Computed values

Y₂CoCdC (yttrium cobalt cadmium carbide) in P4/mmm by r²SCAN => reflectivity at 450 nm 48 %, reflectivity at 550 nm 49 %, reflectivity at 633 nm 46 %, reflectivity at 650 nm 46 %
Ta₅Te₈ (tantalum telluride) in C2/m by r2SCAN+rVV10 => average QTAIM atomic volume of Ta 16.3 Å³, average QTAIM atomic volume of Te 31.4 Å³